Calculated properties

We ran r²SCAN, with a whole hole on ordered SbTe0.5S2.5 (space group Cmcm, orthorhombic) and found that its cross-section at the first peak of the S K edge with a whole hole is 0.157 Mb, its first peak of the S K edge with a whole hole is 2471.3 eV, its first inflection of the S K edge with a whole hole is 2469.8 eV and its tallest peak of the S K edge with a whole hole is 2471.3 eV.
We ran r²SCAN, with a whole hole on S (space group R-3) and found that its cross-section at the first peak of the S K edge with a whole hole is 0.408 Mb, its first peak of the S K edge with a whole hole is 2471.9 eV, its first inflection of the S K edge with a whole hole is 2471.4 eV and its tallest peak of the S K edge with a whole hole is 2471.9 eV.